Calculated properties

1. wurtzite cadmium monosulfide (P6_3mc, no. 186), phosphorus at the cadmium position (P_{Cd}): DD-RSH-CAM (remark: this charge state isn't settled) dNN(P–S) at q = +3 2.07 angstrom, P off-site displacement, q = +3 0.01 angstrom, dNN(P–S) at q = +1 2.15 angstrom, P off-site displacement, q = +1 0.09 angstrom